Compound, Space group, Method, Remark, Formation energy referenced to the Cmmm phases of Pt4NiAl5 and Pt4NiCo5 [meV/atom]
Pt4NiAlCo4, "Cmmm, #65", r²SCAN, doubtful: the cell and its end members may not have kept one structure, -6.605